At the GGA-PBEsol level, K5NaO2S [Cm] shows a formation energy of -1.05 eV per atom.
At the r²SCAN level, HfTi3Ga4Sb4 [I4mm] shows a volume of 19.8 Å³ per atom.
According to r²SCAN, Ba3CuN2O [P4/mmm] (remark: without LO-TO splitting) has a highest zone-center phonon of 656 cm⁻¹.
At the MVS level, RbMg4P2Bi [P4/mmm] shows an electron effective mass of 0.37 electron masses.